Computed values

- AlN (aluminum nitride), Mo_Al center, total spin moment of 0 μB in the +3 charge state and 1 μB in the +2 charge state: HISS (remark: such values missed their lab check) photoluminescence linewidth at 0 K for recombination of a conduction-band electron with the defect in charge state +3 0.59 eV
- Ni2Al3 (P-3m1), randomly placed interstitial O atoms, 6.0 per 100 lattice sites, begun near sites of Ni, with those atoms pushed between the sites instead: PBEsol (remark: not fully relaxed) per-interstitial energy change for a start instead from the site picked by a machine-learned interatomic potential 0.90 eV, per-interstitial energy change if relaxed from the site found by a DFT search instead 0.68 eV